DFT results

Mg₃Pt₄Ga (P4/mmm, #123) | GGA-PBEsol | softest optical mode frequency at q = 0 (negative if unstable): 50.04 cm^-1
Na₂SrO₂ (P3̄m1, #164) | r²SCAN | E_f: -2.03 eV per atom